DFT results

DFT (r2SCAN) predicts that PdPtBi2 in P-3m1 has a n(Bi 6p) per atom summed over filled states of 3.1 and a mean energy of the filled bismuth 6p states measured from the Fermi level of -3.52 eV. DFT (r2SCAN) gives La2H4Po in R-3m a n(La 5d) per atom summed over filled states of 1.9, a VBM-referenced center of mass of the occupied La 5d partial DOS of -2.52 eV, a n(La 4f) per atom summed over filled states of 0.2, a VBM-referenced center of mass of the occupied La 4f partial DOS of -1.68 eV, a n(H 1s) per atom summed over filled states of 1.2 and a VBM-referenced center of mass of the occupied H 1s partial DOS of -2.81 eV. DFT (r2SCAN) gives CuAl in P212121 a n(Cu 3d) per atom summed over filled states of 9.7, a mean energy of the filled copper 3d states measured from the Fermi level of -4.15 eV, a n(Al 3p) per atom summed over filled states of 2.5 and a mean energy of the filled aluminum 3p states measured from the Fermi level of -4.60 eV. DFT (r2SCAN) predicts that Hf2MoAl in P4/mmm has a n(Hf 5d) per atom summed over filled states of 3.0, a mean energy of the filled hafnium 5d states measured from the Fermi level of -1.89 eV, a n(Mo 4d) per atom summed over filled states of 5.4, a mean energy of the filled molybdenum 4d states measured from the Fermi level of -1.60 eV, a n(Al 3p) per atom summed over filled states of 2.3 and a mean energy of the filled aluminum 3p states measured from the Fermi level of -2.52 eV. r2SCAN+rVV10 predicts that Cs3HIBr in P2_1/m has a n(Br 4p) per atom summed over filled states of 5.8 and a VBM-referenced center of mass of the occupied Br 4p partial DOS of -2.53 eV. DFT (r2SCAN) gives Y3Rh8Pd in R3m a n(Y 4d) per atom summed over filled states of 1.9, a mean energy of the filled yttrium 4d states measured from the Fermi level of -2.48 eV, a n(Rh 4d) per atom summed over filled states of 8.3, a mean energy of the filled rhodium 4d states measured from the Fermi level of -2.46 eV, a n(Pd 4d) per atom summed over filled states of 9.3 and a mean energy of the filled palladium 4d states measured from the Fermi level of -2.20 eV. r2SCAN+U predicts that BiFeTaO6 in P4_2nm has a n(Ta 5d) per atom summed over filled states of 2.3, a mean energy of the filled tantalum 5d states measured from the Fermi level of -4.62 eV, a n(O 2p) per atom summed over filled states of 5.0 and a mean energy of the filled oxygen 2p states measured from the Fermi level of -3.46 eV. DFT (r2SCAN) predicts that Li7Sr2CuN4 in Imm2 has a n(Cu 3d) per atom summed over filled states of 9.6, a VBM-referenced center of mass of the occupied Cu 3d partial DOS of -2.84 eV, a n(N 2p) per atom summed over filled states of 4.8 and a VBM-referenced center of mass of the occupied N 2p partial DOS of -1.63 eV. r2SCAN+U gives Cu2Mg3(AsO4)3 in C2/c a n(Cu 3d) per atom summed over filled states of 9.5, a VBM-referenced center of mass of the occupied Cu 3d partial DOS of -2.90 eV, a n(As 4s) per atom summed over filled states of 0.5, a VBM-referenced center of mass of the occupied As 4s partial DOS of -9.97 eV, a n(As 4p) per atom summed over filled states of 1.2 and a VBM-referenced center of mass of the occupied As 4p partial DOS of -6.24 eV. DFT (r2SCAN) gives SrGeWO6 in P312 a n(O 2p) per atom summed over filled states of 5.0 and a VBM-referenced center of mass of the occupied O 2p partial DOS of -1.90 eV. DFT (r2SCAN) predicts that Hf2SnF11 in Ibam has a n(F 2p) per atom summed over filled states of 5.5 and a VBM-referenced center of mass of the occupied F 2p partial DOS of -5.14 eV. DFT (r2SCAN) gives La3Au2Al4 in C2/m a n(La 5d) per atom summed over filled states of 2.2, a mean energy of the filled lanthanum 5d states measured from the Fermi level of -1.79 eV, a n(La 4f) per atom summed over filled states of 0.1, a mean energy of the filled lanthanum 4f states measured from the Fermi level of -1.42 eV, a n(Au 5d) per atom summed over filled states of 9.5 and a mean energy of the filled gold 5d states measured from the Fermi level of -5.30 eV. DFT (r2SCAN) predicts that Ta2NbWCo2 in Fmm2 has a n(Co 3d) per atom summed over filled states of 7.8 and a mean energy of the filled cobalt 3d states measured from the Fermi level of -2.29 eV. DFT (r2SCAN) gives CuCmOTe in P4/nmm a n(Cu 3d) per atom summed over filled states of 9.8, a VBM-referenced center of mass of the occupied Cu 3d partial DOS of -2.53 eV, an occupation number n_6d per Cm atom of 1.4, a mean energy of filled Cm 6d states referenced to the top of the valence band of -4.63 eV, an occupation number n_5f per Cm atom of 7.1 and a mean energy of filled Cm 5f states referenced to the top of the valence band of -3.14 eV. r2SCAN+rVV10 gives Cs6AuI2Br3 in C2/m a n(Br 4p) per atom summed over filled states of 5.8 and a VBM-referenced center of mass of the occupied Br 4p partial DOS of -1.33 eV. DFT (r2SCAN) gives Ti4Ni2Al5 in P2/m a n(Ti 3d) per atom summed over filled states of 3.0, a mean energy of the filled titanium 3d states measured from the Fermi level of -1.95 eV, a n(Ni 3d) per atom summed over filled states of 8.8, a mean energy of the filled nickel 3d states measured from the Fermi level of -2.78 eV, a n(Al 3p) per atom summed over filled states of 2.4 and a mean energy of the filled aluminum 3p states measured from the Fermi level of -3.14 eV.